First-principles data

crystal, space group, functional, result, experimental value
rhombohedral H1 N1 Pb2, "R-3m, rhombohedral", GGA-PBEsol, density 10.61 g/cm³; mean distance to the nearest neighbour 2.541 Å; lattice constant a 3.606 Å; lattice constant c 17.90 Å; mean distance from the Pb site to its 6 nearest neighbours 2.562 Å, -
NiAs-type NiSe, -, GGA-PBEsol, density 7.755 g/cm³; mean distance to the nearest neighbour 2.464 Å; lattice constant a 3.652 Å; lattice constant c 5.104 Å; mean distance from the Se site to its 6 nearest neighbours 2.464 Å, "density 7.2 g/cm³ (hexagonal, 298 K), a = 3.66, c = 5.36 Å (NiAs type)"
Mo2AsB, P-6m2, GGA-PBEsol, density 8.701 g/cm³; mean distance to the nearest neighbour 2.339 Å; lattice constant a 3.082 Å; lattice constant c 6.441 Å; mean distance from the B site to its 6 nearest neighbours 2.274 Å, -
AlB2-type LuB2, P6/mmm, GGA-PBEsol, density 10.02 g/cm³; mean distance to the nearest neighbour 2.103 Å; lattice constant a 3.213 Å; lattice constant c 3.646 Å; mean distance from the Lu site to its 12 nearest neighbours 2.601 Å, "density 9.76 g/cm³ (hexagonal), a = 3.246, c = 3.704 Å (hexagonal)"
trigonal Au1 Ge1 In1 Pd1, "P3m1, trigonal", GGA-PBEsol, density 10.64 g/cm³; mean distance to the nearest neighbour 2.634 Å; lattice constant a 3.884 Å; lattice constant c 5.861 Å; mean distance from the Ge site to its 6 nearest neighbours 2.633 Å, -
tetragonal Al1 N2 Sc1, "P-4m2, tetragonal", GGA-PBEsol, density 3.382 g/cm³; mean distance to the nearest neighbour 1.966 Å; lattice constant a 3.251 Å; lattice constant c 4.644 Å; mean distance from the Sc site to its 4 nearest neighbours 2.067 Å, -
cubic B3 Ga1 P4, "P-43m, cubic", GGA-PBEsol, density 3.476 g/cm³; mean distance to the nearest neighbour 2.042 Å; lattice constant a 4.762 Å; mean distance from B to its 4 nearest neighbours 2.017 Å; mean distance from Ga to its 4 nearest neighbours 2.211 Å, -
rhombohedral Cd1 Mg1 Se2, "R-3m, rhombohedral", GGA-PBEsol, density 5.721 g/cm³; mean distance to the nearest neighbour 2.759 Å; lattice constant a 3.929 Å; lattice constant c 19.20 Å; mean distance from the Mg site to its 6 nearest neighbours 2.743 Å, -
orthorhombic C1 Si1 Ti1, "Cmmm, orthorhombic", GGA-PBEsol, density 4.223 g/cm³; mean distance to the nearest neighbour 1.964 Å; lattice constant a 6.490 Å; lattice constant b 7.092 Å; lattice constant c 3.006 Å; mean distance from the Si site to its 3 nearest neighbours 1.979 Å, -
cubic Ir6 Nb1 V1, "Fm-3m, cubic", GGA-PBEsol, density 18.99 g/cm³; mean distance to the nearest neighbour 2.717 Å; lattice constant a 7.684 Å; mean distance from Nb to its 12 nearest neighbours 2.717 Å; mean distance from V to its 12 nearest neighbours 2.717 Å, -
trigonal Al2 N3 Sc1, "P-3m1, trigonal", GGA-PBEsol, density 4.208 g/cm³; mean distance to the nearest neighbour 2.079 Å; lattice constant a 2.976 Å; lattice constant c 7.252 Å; mean distance from the Sc site to its 6 nearest neighbours 2.173 Å, -
tetragonal Bi1 Sb1 Sc2, "P4/mmm, tetragonal", GGA-PBEsol, density 6.885 g/cm³; mean distance to the nearest neighbour 2.938 Å; mean distance from Sb to its 6 nearest neighbours 2.938 Å; mean distance from Bi to its 6 nearest neighbours 2.938 Å, -